{"formula": "amorphous InGaZnO4 generated with a cooling rate of 3 K/ps", "case": "O atom (bonded to 2 Ga and 2 Zn; 3.37 Å from the defect) at interstitial H (charge -1; as a hydroxyl; nearest metals Ga at 2.2 Å, In at 2.5 Å, Zn at 2.6 Å, Ga at 2.7 Å and Ga at 2.8 Å)", "xc": "HSE06 on r2SCAN geometries", "remark": "such values missed their lab check; a learned potential made the glass; it may ionize in a larger cell; metals trap two of the electrons, and in HSE06 such forms are almost never as stable as charge +1; includes a lasting rearrangement of the glass", "NQCC C_Q for ¹⁷O [MHz]": 4.52}